Simulation summary

When a Si dangling bond with mixed back-bonding (two O, one Si) near SiO2-covered Si(001), model 2 (0.9 Å into the amorphous SiO2 from interface 1, total charge 0, reaction: Si-H + H2O → Si-OH + H2) is calculated with r²SCAN (remark: one path at one site in one model; the products have a lower arrangement; not checked against measurements), the final-state energy EFS measured from the neutral passivated site and gas-phase H2O at infinite separation is -0.21 eV.

We ran HSE06 on a Si dangling bond (backed by one Ge, one O and one Si) near the interface of HfO2/SiO2 on Si0.75Ge0.25(001) strained to Si (0.6 Å into the Si0.75Ge0.25 from interface 1, the upper (001) face of Si0.75Ge0.25 against SiO2, total charge 0, reaction: Si-H + H2O → Si-OH + H2) (remark: one path at one site in one model; the products have a lower arrangement; not checked against measurements) and found that its final-state energy EFS measured from the neutral passivated site and gas-phase H2O at infinite separation is 0.39 eV.

We ran RPBE on a Si dangling bond (backed by two Si and one Ge, a model of the Pb1 centre) near the interface of SiO2 on Si0.75Ge0.25(001) with the in-plane lattice parameter of the Si0.75Ge0.25 fixed to that of Si (1.0 Å into the Si0.75Ge0.25 from interface 1, total charge 0, reaction: Si-H + H2O → Si-OH + H2) (remark: one path at one site in one model; the products have a lower arrangement; not checked against measurements) and found that its final-state energy EFS measured from the neutral passivated site and gas-phase H2O at infinite separation is 1.14 eV.

We ran RPBE on Si dangling-bond defect of the N_2O≡Si type near the interface of Si4O5N2 on Si(001) (4.1 Å into the amorphous Si4O5N2 from interface 1, total charge 0, reaction: Si-F + H2O → Si-OH + HF) (remark: one path at one site in one model; an end point may not be fully relaxed; the path dips below its end; the products have a lower arrangement; not checked against measurements) and found that its final-state energy EFS measured from the neutral passivated site and gas-phase H2O at infinite separation is 1.18 eV.